| formula | symmetry | case | theory | result | measured |
|---|---|---|---|---|---|
| InGaAlN3 | Cmc21 | - | DFT-PBEsol | unit-cell parameter a 3.257 Å; b 17.07 Å; unit-cell parameter c 5.308 Å; mass density 5.707 g/cc; mean nearest-neighbour distance 1.936 Å; shortest bond length from Al to its first coordination sphere 1.877 Å | - |
| rhombohedral In<sub>2</sub>SbBi | R3m | (0001) in-plane biaxial strain of -0.8% | DFT-PBEsol | unit-cell parameter a 4.645 Å; unit-cell parameter c 23.05 Å; mass density 6.483 g/cc; mean nearest-neighbour distance 2.841 Å; shortest bond length from Bi to its first coordination sphere 2.873 Å; maximum first-shell bond length around bismuth 2.902 Å | - |
| tetragonal Ba<sub>2</sub>ZrSnO<sub>6</sub> | P4/mmm | (001) in-plane biaxial strain of +2.4% | DFT-PBEsol | unit-cell parameter a 4.266 Å; unit-cell parameter c 8.159 Å; mass density 6.494 g/cc; mean nearest-neighbour distance 2.252 Å; shortest bond length from Sn to its first coordination sphere 2.021 Å; maximum first-shell bond length around tin 2.133 Å | - |
| monoclinic SnSi<sub>2</sub>O<sub>6</sub> | C2/c | - | DFT-PBEsol | unit-cell parameter a 9.731 Å; b 8.942 Å; unit-cell parameter c 5.377 Å; mass density 4.081 g/cc; mean nearest-neighbour distance 1.668 Å; lattice parameter β (conventional cell) 109.6 deg | - |
| cubic Eu<sub>3</sub>GaO | Pm-3m | - | DFT-PBE | unit-cell parameter a 4.951 Å; mass density 7.411 g/cc; mean nearest-neighbour distance 2.681 Å; shortest bond length from Eu to its first coordination sphere 2.475 Å; maximum first-shell bond length around europium 2.475 Å | - |
| monoclinic Bi<sub>2</sub>Sb<sub>2</sub>S<sub>3</sub>Te<sub>3</sub> | Cm | - | PBE+D3(BJ) | unit-cell parameter a 19.41 Å; b 4.141 Å; unit-cell parameter c 7.169 Å; mass density 6.612 g/cc; mean nearest-neighbour distance 2.825 Å; lattice parameter β (conventional cell) 96.29 deg | - |
| rhombohedral Mg<sub>2</sub>TiSiO<sub>6</sub> | R3 | pressurized to 3 GPa | DFT-PBE | unit-cell parameter a 4.939 Å; unit-cell parameter c 13.60 Å; mass density 3.823 g/cc; mean nearest-neighbour distance 1.864 Å; shortest bond length from Ti to its first coordination sphere 1.893 Å; maximum first-shell bond length around titanium 2.061 Å | - |
| 1T-SnSe2 | P-3m1 | - | PBE+D3(BJ) | unit-cell parameter a 3.841 Å; unit-cell parameter c 6.009 Å; mass density 5.984 g/cc; mean nearest-neighbour distance 2.731 Å | a = 3.811 Å (CdI2 type (C6)), density 6.01 g/cm³ (trigonal) |